{"formula": "PtNi7Ge8", "sg": "Cm", "case": "Ag substituting for Ni (site 4 of 5), 1 in 14", "xc": "r2SCAN meta-GGA", "cell parameter a [Å]": 10.77, "lattice parameter b [Å]": 7.050, "unit-cell edge length c [Å]": 5.914, "average nearest-neighbor distance at the 10-coordinate dopant site [Å]": 2.689, "volume change per atom [%]": 2.341}